The (1 0 0) surface plane of In₂Cu₂O₅ (space group Pna2₁, No. 33) (outermost layer half a plane of O, subsurface Cu, In, half a plane of O, O, 2 O, In, Cu, Cu, In, 2 O, O, 2 O, In, Cu, Cu, In, 2 O and O, from the bulk band edges) was studied in DFT-HSE06, where its E_vac − E_VBM equals 7.0 eV.

Within r²SCAN with HSE06 band edges, the V_S defect in Ga₂CuAsS₂ (space group I4̄m2, No. 119) is found to have a (0/−) level relative to the valence band maximum of 0.60 eV, a (0/−) level's depth below the conduction band minimum of 0.56 eV, a (−/2−) level relative to the valence band maximum of 1.16 eV and a (−/2−) level's depth below the conduction band minimum of 0.01 eV.

Within DFT-r2SCAN, P_Si–Ti_Hf in hafnon (hafnium orthosilicate) (remark: P_Si–Ti_Hf(-5) may not be converged) is found to have a metastable (4−/5−) level relative to the valence band maximum of 5.94 eV.

Within r²SCAN+rVV10, the (1 1 0) surface plane of Cd₂HgTe₂Se (space group Cmc2₁, No. 36) (outermost layer HgCdTeSe, subsurface Cd) is found to have a calculated band gap energy at the crystal face of 0.59 eV.

Within r²SCAN+rVV10 with HSE06 band edges, the Si_Al defect in AlZn₂CuTe₄ (space group I4̄2m, No. 121) is found to have a ZPL energy for hole capture by the 0 charge state of 1.35 eV, a relaxation energy for hole capture in charge state 0 of 0.24 eV, a mean phonon energy of the q → q + 1 hole-capture transition with q = 0 of 17 meV, a lower bound to the Huang-Rhys S factor for hole capture at a centre in charge state 0 of 14.7, a classical activation energy for non-radiative capture of a hole by the defect with charge 0 of 1.24 eV and a luminescence peak if a centre of charge 0 captures a hole radiatively of 1.10 eV.

Interstitial Cl (Clᵢ) diffusion in tungsten disulphide (WS₂) (space group P6₃/mmc, No. 194) (bulk 2H, -1 charge state) was studied in DFT-HSE06 (remark: r2SCAN's barrier changed by -0.32 eV from the smaller supercell to the larger, so it may not be converged in the cell's size), where its migration energy in the (0 0 1) plane equals 1.50 eV.

Within DFT-r2SCAN, a chemically disordered alloy of Ag₀.₂₅Cu₀.₇₅GaSe₂ (space group I4̄2d, No. 122) is found to have a formation energy from the elements of -0.6 eV atom⁻¹.

Dy on Cu's site in Dy3CuGeSe7 (space group P63) was studied in r²SCAN with HSE06 band edges (remark: further charges may be stable; 4f levels left out), where its (2+/0) level relative to the valence band maximum equals 1.84 eV and its (2+/0) level's depth below the conduction band minimum equals 0.19 eV.

Interstitial P in CuPt-ordered Ga2AsP (space group R3m) was studied in r²SCAN with HSE06 band edges, where its ZPL energy for hole capture by the -1 charge state equals 1.02 eV, its relaxation energy for hole capture in charge state -1 equals 0.25 eV, its mean phonon energy of the q → q + 1 hole-capture transition with q = -1 equals 26 meV, its lower bound to the Huang-Rhys S factor for hole capture at a centre in charge state -1 equals 9.6, its classical activation energy for non-radiative capture of a hole by the defect with charge -1 equals 0.59 eV and its luminescence peak if a centre of charge -1 captures a hole radiatively equals 0.77 eV.

Within DFT-HSE06, a chemically disordered alloy of Tb₁.₅Bi₀.₅S₃ (space group Pnma, No. 62) (remark: 4f levels left out) is found to have an E_c(k ≈ (0.33, 0, 0)) − E_VBM of 2.15 eV.

Within r²SCAN+rVV10, the (011) surface of BaTeSe3 (space group Pnma) (ending in half a plane of Te over Se) is found to have an out-of-plane displacement of outer tellurium atoms (positive away from the slab centre) of -0.27 Å.

The (0001) surface plane of MnSrLi₃N₃ (space group R3̄, No. 148) (outermost layer 3 Li, subsurface 3 N) was studied in DFT-r2SCAN, where its out-of-plane displacement of outer lithium atoms (positive away from the slab centre) equals -0.03 Å.